First-principles data

| formula | symmetry | system | method | remark | result |
|---|---|---|---|---|---|
| Ag15 Al7 Ga8 La1 Li1 Se32 | No. 1 | - | HSEsol | - | ρ 5.40 g cm⁻³; energy relative to the most stable decomposition products 31 meV/atom |
| Cs2SeS | P21/c | interstitial H | r²SCAN+rVV10, against HSE06's band edges | - | distance of the deepest charge transition level from the closer band edge 1.16 eV; donor ionisation energy (EC − ED) 1.91 eV; acceptor level position above Ev 1.16 eV |
| Hf2 O10 P2 | No. 64 | - | DFT-r2SCAN | - | G 76 GPa; Young's modulus 199 GPa |
| Ba4 O19 Pt6 | No. 197 | (211) slab | DFT-r2SCAN | - | surface energy 1.34 J/m² |
| Be3 Li10 O8 | No. 13 | start: r²SCAN | GW (G₀W₀@r²SCAN) | - | computed band-gap energy 8.36 eV |
| TaCoZn2 | F-43m | - | DFT-r2SCAN | - | ρ 11.37 g cm⁻³; atomisation energy per atom 3.92 eV per atom; DOS at the Fermi level 0.054 per eV per atom |
| Hf1 O12 Sr4 V3 | No. 229 | - | r²SCAN+U | - | net spin moment 0.15 μB per atom |
| Al16 Ir19 Si26 | No. 5 | - | DFT-r2SCAN | - | heat of formation -0.64 eV per atom |
| B3 W2 | No. 62 | - | DFT-r2SCAN | - | G 264 GPa; Young's modulus 631 GPa |
| Cs1 N1 O3 | No. 160 | (01-12) slab | DFT-r2SCAN | perhaps lowered by a distortion | surface energy 0.19 J/m² |
| Pb1 Pd5 Sb1 | No. 139 | (001) slab | RPBE | relaxed again to a volume 11% larger than its try's | oxygen adsorption energy calculated with the RPBE functional 1.46 eV; E_ads of OH (RPBE) 0.56 eV; DFT-RPBE adsorption energy of atomic oxygen minus that of OH 0.91 eV |
| La2Rh | R-3m | - | DFT-r2SCAN | - | computed band-gap energy 0.00 eV |
| Al2 Co1 Cu1 | No. 225 | - | DFT-r2SCAN | - | ρ 6.02 g cm⁻³; energy relative to the most stable decomposition products 64 meV/atom; atomisation energy per atom 4.29 eV per atom; DOS at the Fermi level 0.38 per eV per atom |
| Pb2TiO4 | P42/mbc | - | vdW-DF3-opt2 | - | heat of formation -2.10 eV per atom |
| F1 O1 Y1 | No. 62 | - | DFT-r2SCAN | - | net spin moment 0.00 μB per atom |
| ScNiC2 | Amm2 | - | DFT-r2SCAN | - | ρ 5.01 g cm⁻³; energy relative to the most stable decomposition products -11 meV/atom; atomisation energy per atom 6.36 eV per atom; DOS at the Fermi level 0.29 per eV per atom |
| Al3 Fe10 Pt17 | No. 5 | - | DFT-r2SCAN | - | maximum local moment m_max 3.33 Bohr magnetons; volume magnetization μ0M 0.98 T; magnitude of the spin polarization at the Fermi level 36 %; ferromagnetic stabilization energy relative to the lowest competing magnetic order 32 meV per magnetic atom |
| Ga1 Ir4 Ta3 | No. 10 | - | DFT-r2SCAN | - | bulk modulus B0 273 GPa |
| Ru2TlP2 | I4/mmm | - | DFT-r2SCAN | - | G 23 GPa; Young's modulus 61 GPa |
| N1 Zr1 | No. 194 | (10-10) slab | DFT-r2SCAN | on (10−10), next to Zr | kinetic barrier to dissociative adsorption of CH4 gas with the r2SCAN meta-GGA 0.74 eV; r2SCAN E_act for CH4_ads dissociation 0.91 eV; CH4 dissociation TS energy (r2SCAN) 0.74 eV; r2SCAN final-state (FS) energy of CH4 split into neighbouring adsorbates -1.73 eV |
| ordered ZnSe0.2S0.8 | No. 82 | - | r²SCAN+rVV10 | - | G 34 GPa; Young's modulus 89 GPa |
| Cu1 Sb1 Se1 | No. 8 | - | DFT-r2SCAN | - | net spin moment 0.00 μB per atom |
| O40 Os1 Sr16 W7 | No. 1 | - | r²SCANh | - | computed band-gap energy 1.36 eV |
| Ag2 Al1 Mg2 O12 V3 | No. 9 | (110) slab | DFT-PBEsol | may be polar | surface energy 0.76 J/m² |
| Li6 S2 Te1 | No. 71 | (101) slab | DFT-r2SCAN | - | E_vac − E_VBM (semilocal DFT) 4.30 eV |
| Li1 Mg7 O32 P1 V15 | No. 1 | - | r²SCAN+U | - | mean atomic volume 10.5 Å3/atom |
| calcium ferrite-type CaAl2O4 | No. 62 | - | DD-r²SCANH | - | computed band-gap energy 8.43 eV |
| Cs4Ni2Te5S | Pm | - | r²SCAN+rVV10 | - | heat of formation -0.81 eV per atom |
| Mo3 Ru1 Ta1 Ti2 | No. 62 | - | DFT-r2SCAN | - | bulk modulus B0 220 GPa |
| Mo2 O11 Pb1 Se2 | No. 2 | - | r²SCAN+rVV10 | - | bulk modulus B0 42 GPa |
| AgReN2 | P-6m2 | - | DFT-HSE06 | - | computed band-gap energy 1.15 eV |
| Zr2TeO6 | P21/c | - | DFT-r2SCAN | - | heat of formation -2.82 eV per atom |